Simulation summary

compound	symmetry	case	method	result
VCa2N3	C2/c, #15	+2.25% (001) biaxial strain	PBEsol	lowest optical phonon at the zone centre (negative if imaginary) 77.68 cm⁻¹; mean electronic relative permittivity 7.003; long-wavelength refractive index (mean over directions) 2.646
SnSi3C2Ge2	Cmm2, #35	-	GFN1-xTB (tight binding)	lowest optical phonon at the zone centre (negative if imaginary) 26.60 cm⁻¹
PtHg2	P4/mmm	+3% uniaxial strain along [110]	PBEsol	lowest optical phonon at the zone centre (negative if imaginary) 49.35 cm⁻¹
Al4TeSe2S	P3m1, #156	-	PET-OMAD-S+D3(BJ) (machine-learned potential)	lowest optical phonon at the zone centre (negative if imaginary) -27.46 cm⁻¹
B1 ZnO	-	-1% [110] uniaxial strain	rigid-ion Morse (force field)	lowest optical phonon at the zone centre (negative if imaginary) 318.4 cm⁻¹
ScGaInN3	I4mm, #107	-	SevenNet-0 (machine-learned potential)	lowest optical phonon at the zone centre (negative if imaginary) -47.38 cm⁻¹
AlTi4N3 MAX phase	-	-	PBE	lowest optical phonon at the zone centre (negative if imaginary) 67.23 cm⁻¹
Ni7FeCo6	P4/mmm, #123	-	MEAM (force field)	lowest optical phonon at the zone centre (negative if imaginary) 64.59 cm⁻¹
Mg2CaSb2	P-3m1, #164	uniaxial strain ∥ [1-100]: +2.4%, transverse dimensions constant	PBE	lowest optical phonon at the zone centre (negative if imaginary) 72.02 cm⁻¹
CuScOTe	Pmm2, #25	under biaxial strain of +3% in the (001) plane, other dimensions fixed	PBEsol	lowest optical phonon at the zone centre (negative if imaginary) 46.01 cm⁻¹
ZnSiO3	R32, #155	-	MACE-MPA-0 (machine-learned potential)	lowest optical phonon at the zone centre (negative if imaginary) 72.48 cm⁻¹
TaAs2	P6222, #180	-	PET-OMat-S (machine-learned potential)	lowest optical phonon at the zone centre (negative if imaginary) 52.82 cm⁻¹
Ti5HfC2N2	C2, #5	-	MACE-MPA-0 (machine-learned potential)	lowest optical phonon at the zone centre (negative if imaginary) 142.1 cm⁻¹
Li2Mg	Fd-3m, #227	-	rVV10	lowest optical phonon at the zone centre (negative if imaginary) 75.08 cm⁻¹
AlBSb2	-	free-standing 2D crystal	PBEsol	lowest optical phonon at the zone centre (negative if imaginary) -110.1 cm⁻¹
wurtzite SiGe	P63mc	-	revPBE	lowest optical phonon at the zone centre (negative if imaginary) 72.60 cm⁻¹
Ag2SrSi2	I4/mmm, #139	-	PET-MAD-S 1.6 (machine-learned potential)	lowest optical phonon at the zone centre (negative if imaginary) 89.32 cm⁻¹
CsAuCuCl3	Ama2	-	PBE	lowest optical phonon at the zone centre (negative if imaginary) 18.67 cm⁻¹
GeSiO4	Cmmm, #65	-1% (100) biaxial strain	PBEsol	lowest optical phonon at the zone centre (negative if imaginary) 175.4 cm⁻¹; mean electronic relative permittivity 3.826
AlGaInP3	Imm2, #44	-	PBE	lowest optical phonon at the zone centre (negative if imaginary) 85.72 cm⁻¹
Li5Cl4Br	I4/mmm	-	PET-OMat-S (machine-learned potential)	lowest optical phonon at the zone centre (negative if imaginary) 64.82 cm⁻¹
AlGaCo	F-43m, #216	-	r2SCAN	lowest optical phonon at the zone centre (negative if imaginary) 213.8 cm⁻¹
WZrC	P3m1, #156	-	PBEsol	lowest optical phonon at the zone centre (negative if imaginary) 132.4 cm⁻¹
GeSi2O6	C2	+3% uniaxial strain along [100], other dimensions held	PBE	lowest optical phonon at the zone centre (negative if imaginary) 104.5 cm⁻¹